Calculated properties

crystal, symmetry, system, functional, remark, result
Ga12PdY4, "Im-3m, cubic", r2SCAN structure, HSE06, -, "ballistic-limit conductance per cross-sectional area, current crossing the (001) plane 0.277 ×10¹⁵ S/m²; ballistic-limit conductance per cross-sectional area, current crossing the (110) plane 0.277 ×10¹⁵ S/m²; ballistic-limit conductance per cross-sectional area, current crossing the (111) plane 0.284 ×10¹⁵ S/m²"
Nb3Se4, "P63/m, hexagonal", r2SCAN structure, LAK + Boltzmann transport with a constant relaxation time, the same calculation in r2SCAN missed its lab check on Hall coefficients for a constant mean free path; the mean Hall coefficient's sign depends on the scattering that is assumed; so anisotropic that a polycrystal's value can lie far from the mean, "ordinary low-field Hall coefficient R_H for B ∥ a at 295 K (negative for electrons) -13.1 ×10⁻¹⁰ m³/C; R_H (ordinary, B → 0, B ∥ c, T = 295 K, negative if electron-like) 32.4 ×10⁻¹⁰ m³/C; ordinary Hall effect (OHE) coefficient averaged over orientations at 295 K (weak field, negative for electrons) 2.08 ×10⁻¹⁰ m³/C"
amorphous In-Ga oxide (In:Ga = 1:5), -, "20 non-hydroxyl O atoms (those within 4 Å of the defect) at an O vacancy holding two H (charge +2; as one H on metal and a hydroxyl; the missing O was bonded to 1 In and 3 Ga; nearest metals Ga at 1.9 Å, Ga at 2.2 Å, Ga at 2.3 Å, In at 2.5 Å and Ga at 3.6 Å)", r2SCAN, "not checked against measurements; a learned potential made the glass; without the cell's charged background, about 0.2 eV higher per unit of positive charge", average initial-state O 1s core-level binding energy shift relative to the same atoms in the defect-free structure 0.29 eV
amorphous In-Ga-Zn oxide (In:Ga:Zn = 1:1:4), -, "O atom (bonded to 4 Zn; to 3 Zn without the defect; 2.76 Å from the defect) at an O vacancy holding two H (charge +2; as one H on metal and a hydroxyl; the missing O was bonded to 4 Zn; nearest metals Zn at 2.0 Å, Zn at 2.3 Å, Zn at 2.3 Å, Zn at 2.3 Å and Zn at 3.5 Å)", r2SCAN, such values missed their lab check; a learned potential made the glass, oxygen-17 quadrupolar coupling C_Q 3.27 MHz; EFG tensor asymmetry 0.68
clean monoclinic HfO2(-111) surface, -, "reaction Hf* + Hacac(g) → Hf(acac)* + H* (on O) at a top Hf atom (originally bonded to 6 O), 1.31 nm² cell", HSE06-D3(BJ)//r2SCAN+rVV10, not checked against measurements, reaction energy for uptake of the ligand -2.82 eV
amorphous Si3N4 with 4.3 NH2 and 4.3 NH per nm², -, "reaction C5HF6O2* + H2O → Hhfac + OH* at a full inhibitor layer of hexafluoroacetylacetone (enol) (bound by Hhfac + NH2* → C5HO2F6* + NH3; 1.7 per nm²), 1.16 nm² cell", optB88-vdW//r2SCAN+rVV10, r2SCAN+rVV10 missed its lab check on layers' densities and losses; its edge-sharing tetrahedra may be unusually reactive; one patch of a glass that a learned potential made; the slab has a lower form, "E_a from the adsorbed state 1.12 eV; ΔE_TS (vs. separated reactants) 0.78 eV; reaction energy before product desorption, relative to the separated reactants -0.66 eV; ΔE, separated reactants → separated products 0.40 eV; energy of desorption of the volatile product 1.06 eV"
gas-phase dipolar dissociation e⁻ + SrS → Sr⁺ + S⁻ + e⁻, -, -, CCSD(T)//ωB97X-D3(BJ), not checked against measurements, 0 K thermochemical limit for the reaction 6.97 eV
amorphous In-Ga-Zn oxide (In:Ga:Zn = 1:4:1), -, "O atom (bonded to 3 Ga; 2.60 Å from the defect) at interstitial H (charge -1; as H on metal; nearest metals Ga at 1.5 Å, Zn at 1.7 Å, Ga at 2.9 Å, Ga at 3.3 Å and Ga at 3.4 Å)", HSE06 on r2SCAN geometries, such values missed their lab check; a learned potential made the glass; usually not the lowest form at this charge, oxygen-17 quadrupolar coupling C_Q 6.04 MHz
amorphous MoO3 with 4.1 OH per nm² (a model of molybdenum's native oxide), -, "reaction O-H* + HfCp(OMe)3 → O-Hf(C5H5)(OMe)2* + MeOH (HfCp(OMe)3 = (cyclopentadienyl)trimethoxohafnium), 1.46 nm² cell", r2SCAN+rVV10, not checked against measurements; one patch of a glass that a learned potential made, "ΔE, separated reactants → separated products -1.09 eV; overall reaction energy, separated reactants to separated products (annealed surface) -1.32 eV"
In-Zn-O in the amorphous phase (In:Zn at. ratio 1:3), -, "O atom (bonded to 2 In and 2 Zn; 2.71 Å from the defect) at an O vacancy holding two H (charge 0; as two H on metals; the missing O was bonded to 2 In and 2 Zn; nearest metals Zn at 1.9 Å, Zn at 2.3 Å, In at 2.4 Å, In at 2.6 Å and Zn at 2.7 Å)", HSE06 on r2SCAN geometries, such values missed their lab check; a learned potential made the glass; includes a lasting rearrangement of the glass, oxygen-17 quadrupolar coupling C_Q -3.76 MHz
a-Al2O3 on a-InGaZnO4, -, Ga atom (bonded to 4 O at 1.86 to 1.93 Å and 1 F at 1.91 Å; bonded to the added F; 0.8 Å into the amorphous InGaZnO4 from the interface) at an O vacancy with added F (charge +1; 2.3 Å into the amorphous InGaZnO4 from the interface) in a stack, PBEsol ΔSCF on HSE06 geometries, atoms' shifts narrowly missed their lab check; one small model of the interface, "defect-induced shift in the Ga 2p binding energy of the same atom 0.64 eV; initial-state component of the Ga 2p CLS vs. the same atom in the defect-free cell 0.47 eV; screening part of the defect-induced Ga 2p core-level shift (same atom, with vs. without the defect) 0.17 eV"
I-elimination step SiIOCH(CH2N(CH3)2)(CH3)(ad) → SiOCH(CH2N(CH3)2)(CH3)(ad) + I(ad) on the Ni termination of δ-Ni2Si(100) (axis convention b < a < c), -, -, harmonic transition-state theory on r2SCAN+rVV10//rev-vdW-DF2, the same calculation in rev-vdW-DF2 missed its lab check on barriers; the saddle is mainly another motion than the bond's breaking, "log₁₀ of the forward rate constant k_f (s⁻¹) at 200 °C 10.8; log₁₀ of the forward rate constant k_f (s⁻¹) at 300 °C 11.1; log₁₀ of the forward rate constant k_f (s⁻¹) at 400 °C 11.3; log10 of the reverse rate coefficient in s⁻¹ per surface site at 300 °C, for unit coverages of the reacting species 5.3"